Cs4Au2PBi in No. 38 was studied in r²SCAN, where its shear modulus (VRH average) equals 4.82 GPa, its modulus of elasticity (Hill average) equals 13.10 GPa, its VRH Poisson's ratio equals 0.360, its polycrystalline longitudinal sound velocity equals 1.911 km s⁻¹ and its isotropic aggregate V_S equals 0.893 km s⁻¹.
Within PET-MAD-S 1.6 (machine-learned potential), RbKP6 in No. 125 is found to have a shear modulus (VRH average) of 6.46 GPa, a modulus of elasticity (Hill average) of 15.58 GPa, a maximum phonon frequency at Γ (simulation cell) of 837.2 cm-1, a ΔE relative to the I422 configuration of -1.953 meV per atom, a VRH Poisson's ratio of 0.206 and a polycrystalline longitudinal sound velocity of 2.977 km s⁻¹.
Within PET-MAD-S 1.6+D3(BJ) (machine-learned potential), Tl3Ga3Se4Te2 in Cm is found to have a shear modulus (VRH average) of 13.95 GPa, a modulus of elasticity (Hill average) of 35.64 GPa and a VRH Poisson's ratio of 0.277.
Cs2AuSb in No. 63 was studied in PET-OMat-S (machine-learned potential), where its shear modulus (VRH average) equals 6.04 GPa, its modulus of elasticity (Hill average) equals 15.75 GPa, its VRH Poisson's ratio equals 0.305, its polycrystalline longitudinal sound velocity equals 1.970 km s⁻¹, its isotropic aggregate V_S equals 1.044 km s⁻¹ and its θ_D^el equals 98.54 K.
LaKSeTe in No. 160 (keeping the LaTlSeTe lattice) was studied in PET-OMat-S (machine-learned potential), where its shear modulus (VRH average) equals 17.07 GPa, its modulus of elasticity (Hill average) equals 42.93 GPa, its elastic modulus C11 equals 58.49 GPa, its elastic modulus C12 equals 18.10 GPa, its elastic modulus C13 equals 18.51 GPa and its elastic modulus C33 equals 41.72 GPa.
Within MACE-MPA-0 (machine-learned potential), Sn7S5Se2 in C2/m is found to have a shear modulus (VRH average) of 19.76 GPa, a modulus of elasticity (Hill average) of 52.80 GPa, a VRH Poisson's ratio of 0.336, a polycrystalline longitudinal sound velocity of 3.897 km s⁻¹, an isotropic aggregate V_S of 1.938 km s⁻¹ and a θ_D^el of 218.8 K.
Within PET-OMAD-S (machine-learned potential), Al6P4SbAs in No. 21 is found to have a shear modulus (VRH average) of 37.23 GPa, a modulus of elasticity (Hill average) of 95.54 GPa, a VRH Poisson's ratio of 0.283, a Vickers hardness predicted by an empirical model of 5.622 GPa, a polycrystalline longitudinal sound velocity of 6.384 km s⁻¹ and an isotropic aggregate V_S of 3.512 km s⁻¹.
Within MACE-MPA-0 (machine-learned potential), Mn4CoGe in No. 65 is found to have a shear modulus (VRH average) of 73.43 GPa, a modulus of elasticity (Hill average) of 184.6 GPa, a VRH Poisson's ratio of 0.257, a polycrystalline longitudinal sound velocity of 5.095 km s⁻¹, an isotropic aggregate V_S of 2.913 km s⁻¹ and a θ_D^el of 430.2 K.
Within SevenNet-0 (machine-learned potential), Hf2CrPt in No. 123 (remark: doubtful: it relaxed to a cell whose proportions differ from the given one's by over 8%) is found to have a shear modulus (VRH average) of 40.01 GPa, a modulus of elasticity (Hill average) of 111.4 GPa, an elastic modulus C11 of 223.3 GPa, an elastic modulus C12 of 154.8 GPa, an elastic modulus C13 of 147.7 GPa and an elastic modulus C33 of 209.1 GPa.
Within PET-MAD-S 1.6 (machine-learned potential), Ag9Li in No. 47 is found to have a shear modulus (VRH average) of 29.22 GPa, a modulus of elasticity (Hill average) of 77.89 GPa, a VRH Poisson's ratio of 0.333, a polycrystalline longitudinal sound velocity of 3.516 km s⁻¹, an isotropic aggregate V_S of 1.760 km s⁻¹ and a θ_D^el of 227.7 K.
Within PET-OMat-S (machine-learned potential), trimanganese silicide (Mn3Si) in No. 221 (keeping the Mn3Ge lattice) is found to have a shear modulus (VRH average) of 90.03 GPa, a modulus of elasticity (Hill average) of 235.9 GPa, an elastic modulus C11 of 274.8 GPa, an elastic modulus C12 of 172.8 GPa, an elastic modulus C44 of 131.7 GPa and a VRH Poisson's ratio of 0.310.
VRhAuZn in I-4m2 was studied in PET-OMat-S (machine-learned potential), where its shear modulus (VRH average) equals 57.17 GPa, its modulus of elasticity (Hill average) equals 152.8 GPa, its elastic modulus C11 equals 193.0 GPa, its elastic modulus C12 equals 140.7 GPa, its elastic modulus C13 equals 122.0 GPa and its elastic modulus C33 equals 247.8 GPa.
Within PET-OMAD-S (machine-learned potential), TaNbC2 in No. 187 is found to have a shear modulus (VRH average) of 160.1 GPa, a modulus of elasticity (Hill average) of 407.9 GPa, an elastic modulus C11 of 546.5 GPa, an elastic modulus C12 of 183.6 GPa, an elastic modulus C13 of 162.6 GPa and an elastic modulus C33 of 594.1 GPa.
Within PET-OMat-S (machine-learned potential), InAl4N2As3 in No. 160 is found to have a shear modulus (VRH average) of 26.23 GPa, a modulus of elasticity (Hill average) of 70.91 GPa, an elastic modulus C11 of 97.66 GPa, an elastic modulus C12 of 66.51 GPa, an elastic modulus C13 of 54.37 GPa and an elastic modulus C33 of 189.8 GPa.
Within SevenNet-l3i5 (machine-learned potential), Cs3NbO4 in No. 121 is found to have a shear modulus (VRH average) of 7.10 GPa, a modulus of elasticity (Hill average) of 19.69 GPa, an elastic modulus C11 of 37.86 GPa, an elastic modulus C12 of 25.16 GPa, an elastic modulus C13 of 23.26 GPa and an elastic modulus C33 of 42.83 GPa.
InAlPSb in P3m1 was studied in GGA-PBEsol, where its shear modulus (VRH average) equals 28.46 GPa, its modulus of elasticity (Hill average) equals 73.49 GPa, its elastic modulus C11 equals 100.2 GPa, its elastic modulus C12 equals 42.15 GPa, its elastic modulus C13 equals 30.53 GPa and its elastic modulus C33 equals 121.6 GPa.